Calculated properties

ordered Hf₀.₅Ti₀.₅As₀.₅Sb₀.₅ (P6₃mc)
functional: PBEsol
N(E) within ~0.2 eV of EF: 0.667 states/eV per atom
Voigt–Reuss–Hill shear modulus: 51.52 GPa
Young's modulus (Voigt–Reuss–Hill average): 133.4 GPa
elastic stiffness c11: 144.4 GPa
elastic stiffness c12: 68.63 GPa
elastic stiffness c13: 100.9 GPa

SnNiAu (P6̄2m)
functional: WC
N(E) within ~0.2 eV of EF: 0.585 states/eV per atom

RuP (Pnma), at 4 GPa
functional: TPSS
N(E) within ~0.2 eV of EF: 0.535 states/eV per atom

FeSi (P6/mmm)
functional: MS2
N(E) within ~0.2 eV of EF: 0.533 states/eV per atom
spin polarization near the Fermi level: -43.12 %
largest local magnetic moment (spin contribution): 1.393 Bohr magnetons

Pd₃Rh₂ (R3̄m)
functional: WC
N(E) within ~0.2 eV of EF: 1.710 states/eV per atom

Zr₄PSe₅ (C2/m), +2.4% biaxial strain in the (001) plane, other dimensions held
functional: PBEsol
remark: doubtful
N(E) within ~0.2 eV of EF: 0.356 states/eV per atom

Ti2Se3 (R-3m), +2% uniaxial strain along [11-20]
functional: rVV10
N(E) within ~0.2 eV of EF: 1.032 states/eV per atom
E_strained − E_unstrained: 1.871 meV atom⁻¹
σ_uniaxial (tensile > 0): 1.644 GPa

Co₃Ta (P6₃/mmc)
functional: r2SCAN
N(E) within ~0.2 eV of EF: 0.772 states/eV per atom

Ag₂CaLi₂As₂ (R3̄m), +1.5% uniaxial strain along [0001]
functional: r2SCAN
N(E) within ~0.2 eV of EF: 0.079 states/eV per atom
E_strained − E_unstrained: 0.953 meV atom⁻¹
σ_uniaxial (tensile > 0): 1.164 GPa

TiNb2Si2 (P4/mbm)
functional: optB86b-vdW
N(E) within ~0.2 eV of EF: 0.292 states/eV per atom

CrB-type MnB, +3% biaxial strain in the (001) plane
functional: r2SCAN+SOC
N(E) within ~0.2 eV of EF: 0.339 states/eV per atom
largest local magnetic moment (spin contribution): 2.318 Bohr magnetons
magnitude of the largest atomic orbital magnetic moment: 0.014 Bohr magnetons

NiGe₂ (C2/m)
functional: PBEsol
N(E) within ~0.2 eV of EF: 0.332 states/eV per atom
Voigt–Reuss–Hill shear modulus: 53.18 GPa
Young's modulus (Voigt–Reuss–Hill average): 139.2 GPa
Poisson's ratio (Hill): 0.309
longitudinal sound speed in the polycrystalline material: 5.018 km/s
transverse wave speed cT in a polycrystalline solid: 2.640 km/s